First-principles data

formula & system & theory & remark & minimum log10 ratio of the uptake rate on Ru(0001) to that on SiOCH at 150 °C & minimum log10 ratio of the uptake rate on Ru(0001) to that on SiOCH at 250 °C & minimum log10 ratio of the uptake rate on Ru(0001) to that on SiOCH at 350 °C & upper limit of the log10 uptake-rate ratio Ru(0001)/SiOCH at 150 °C & upper limit of the log10 uptake-rate ratio Ru(0001)/SiOCH at 250 °C & upper limit of the log10 uptake-rate ratio Ru(0001)/SiOCH at 350 °C \\
\hline
bare Ru(0001) versus methylated amorphous SiO2 (a model of SiOCH), with 2.8 Si-CH3 and 1.4 OH per nm² & initial uptake of (1,3-cyclohexadiene)(p-cymene)ruthenium after the inhibitor acetic acid (100 Pa; a layer with a one-molecule gap in each cell wherever it stays, which leaves SiOCH with none), precursor at 10 Pa & transition-state theory on rev-vdW-DF2//r²SCAN+rVV10 (no better than guessing on published processes) & this method missed its lab check on sticking probabilities; first steps on ideal surfaces, not a film's selectivity; one patch of a glass that a learned potential made; the limits are for a further step that takes 1 s or no time; the slab may have a lower form; this approach missed its lab check on selectivity; uptake on Ru(0001) is rough; uptake on SiOCH may be too low & -10.8 & -8.7 & -7.2 & -4.5 & -1.1 & 1.3 \\